When the yttrium indium nitride YIn₂N₃ in P3̄m1, #164 is calculated with optB88-vdW (remark: doubtful), the directionally averaged hole effective mass (harmonic mean) is 0.675 m_0.

When Zr3TiO6Se2 in Pm (at 6 GPa) is calculated with r²SCAN, the directionally averaged hole effective mass (harmonic mean) is 0.592 m_0.

When nitratine (NaNO3) in R-3c (+0.5% uniaxial strain along [11-20]) is calculated with r²SCAN (remark: doubtful), the directionally averaged hole effective mass (harmonic mean) is 6.846 m_0.

When the scandium selenide Sc₂Se₃ in Pnma, #62 (under biaxial strain of -2% in the (100) plane) is calculated with r²SCAN, the directionally averaged hole effective mass (harmonic mean) is 0.608 m_0, the elastic strain energy is 7.810 meV/atom and the average in-plane stress (tensile positive) is -2.932 GPa.

When Al₇P₂As₅ in R3m, #160 (under biaxial strain of +1% in the (0001) plane) is calculated with PBE, the directionally averaged hole effective mass (harmonic mean) is 0.262 m_0.

We ran rVV10 on Al₃B₄N₇ in Cm, #8 (external pressure of 4 GPa) and found that its directionally averaged hole effective mass (harmonic mean) is 1.223 m_0.

When the yttrium scandium indium nitride YSc₂InN₄ in Pmm2, #25 (under biaxial strain of -2% in the (001) plane) is calculated with PBEsol, the directionally averaged hole effective mass (harmonic mean) is 0.473 m_0, the elastic strain energy is 13.28 meV/atom and the average in-plane stress (tensile positive) is -8.649 GPa.

When GaAl₂BAs₄ in P3m1, #156 is calculated with vdW-DF2 (remark: doubtful: the gap is so narrow that the bands may be inverted), the directionally averaged hole effective mass (harmonic mean) is 0.154 m_0.

We ran vdW-DF2 on WMoO6 in Amm2 (at 3 GPa) (remark: doubtful) and found that its directionally averaged hole effective mass (harmonic mean) is 1.744 m_0.

We ran LDA on ordered MoS₁.₅Se₀.₅ in P3m1, #156 (+1.2% [112̄0]/[0001] shear strain) and found that its directionally averaged hole effective mass (harmonic mean) is 0.793 m_0, its elastic strain energy is 0.161 meV/atom and its shearing stress (τ) is 0.250 GPa.

When Sr3ZrSn2O9 in Cmmm is calculated with r²SCAN (remark: doubtful), the directionally averaged hole effective mass (harmonic mean) is 1.164 m_0.

When ZnN2O6 in Pa-3 (+3% uniaxial strain along [111]) is calculated with PBEsol, the directionally averaged hole effective mass (harmonic mean) is 3.431 m_0, the elastic strain energy is 1.575 meV/atom and the uniaxial normal stress (compression negative) is 1.808 GPa.

We ran PBE+D3(BJ) on ordered SnS₁.₇₅Se₀.₂₅ in Cm, #8 (-2% [001] uniaxial strain) (remark: doubtful) and found that its directionally averaged hole effective mass (harmonic mean) is 0.554 m_0.

We ran PBE+D3 on chalcopyrite LiGaTe2 in I-42d and found that its directionally averaged hole effective mass (harmonic mean) is 0.330 m_0, its arithmetic mean of the Voigt and Reuss shear moduli is 15.64 GPa, its modulus of elasticity (Hill average) is 40.84 GPa, its elastic constant C11 is 49.11 GPa and its elastic constant C12 is 24.89 GPa.

We ran PBEsol on ordered CdS₀.₂Te₀.₈ in R3m, #160 (+0.8% [112̄0] uniaxial strain) (remark: doubtful: the gap is so narrow that the bands may be inverted) and found that its directionally averaged hole effective mass (harmonic mean) is 0.113 m_0.

We ran PBE on NaAg₂PS₄ in P4̄2₁m, #113 (remark: doubtful) and found that its directionally averaged hole effective mass (harmonic mean) is 1.247 m_0.

We ran GLLB-SC on the zinc tin oxide ZnSnO₃ in Pnma, #62 (remark: doubtful) and found that its directionally averaged hole effective mass (harmonic mean) is 2.438 m_0.

When ordered Hf₀.₂₅Zr₀.₇₅O₂ in Pmmm, #47 is calculated with optB88-vdW (remark: doubtful), the directionally averaged hole effective mass (harmonic mean) is 0.717 m_0.

We ran PBE on wurtzite BN and found that its directionally averaged hole effective mass (harmonic mean) is 0.696 m_0.

When Ga₃P₂As in Cc, #9 (under biaxial strain of -2% in the (001) plane) is calculated with PBEsol, the directionally averaged hole effective mass (harmonic mean) is 0.185 m_0, the elastic strain energy is 10.43 meV/atom and the average in-plane stress (tensile positive) is -3.978 GPa.

When the hafnium tin sulfide HfSn₃S₈ in R3̄m, #166 (under biaxial strain of +0.5% in the (0001) plane) is calculated with PBEsol, the directionally averaged hole effective mass (harmonic mean) is 0.924 m_0, the elastic strain energy is 0.215 meV/atom and the average in-plane stress (tensile positive) is 0.459 GPa.

When a sheet of Zr2SSe3 is calculated with RPBE, the directionally averaged hole effective mass (harmonic mean) is 0.198 m_0.

When the barium lead zirconium oxide BaPbZr₂O₆ in Pmm2, #25 (under biaxial strain of +1.5% in the (001) plane) is calculated with rSCAN (remark: doubtful), the directionally averaged hole effective mass (harmonic mean) is 1.624 m_0.

We ran PBE on K3TaNb2O9 in Cm (-1% biaxial strain in the (100) plane) (remark: doubtful) and found that its directionally averaged hole effective mass (harmonic mean) is 1.531 m_0.

When the hafnium platinum sulfide HfPtS₄ in P2/m, #10 (under biaxial strain of +1.5% in the (100) plane) is calculated with PBE+D3(BJ), the directionally averaged hole effective mass (harmonic mean) is 0.614 m_0, the elastic strain energy is 3.879 meV/atom and the average in-plane stress (tensile positive) is 2.135 GPa.

When the zinc tin oxide ZnSnO₂ in P4mm, #99 is calculated with rev-vdW-DF2 (remark: doubtful), the directionally averaged hole effective mass (harmonic mean) is 0.978 m_0.

We ran LDA on the potassium lanthanum titanium oxide KLaTi₂O₆ in P4/mmm, #123 (remark: doubtful) and found that its directionally averaged hole effective mass (harmonic mean) is 1.165 m_0.

We ran PBEsol on Mg5Sn2O7 in C2/m (remark: doubtful) and found that its directionally averaged hole effective mass (harmonic mean) is 1.279 m_0.

We ran GLLB-SC on a 2D slab of GeSb₂STe₃ (uniaxial strain ε_yy = -3%, y in-plane and ⊥ shortest lattice vector) (remark: doubtful: the k-points may have missed a band edge, or a crossing of bands) and found that its directionally averaged hole effective mass (harmonic mean) is 0.245 m_0.

We ran r²SCAN on cubic MgPb₂TeO₆ (under biaxial strain of +0.75% in the (001) plane) (remark: doubtful) and found that its directionally averaged hole effective mass (harmonic mean) is 0.684 m_0.

When ordered Mo₀.₅W₀.₅Se₂ in P3̄m1, #164 (-1.2% [112̄0] uniaxial strain) is calculated with PBE+D3(BJ), the directionally averaged hole effective mass (harmonic mean) is 0.968 m_0, the elastic strain energy is 1.752 meV/atom and the uniaxial normal stress (compression negative) is -2.321 GPa.

When Li₂PbGeS₄ in I4̄, #82 (under biaxial strain of -1% in the (001) plane) is calculated with PBEsol, the directionally averaged hole effective mass (harmonic mean) is 0.975 m_0, the elastic strain energy is 0.485 meV/atom and the average in-plane stress (tensile positive) is -0.296 GPa.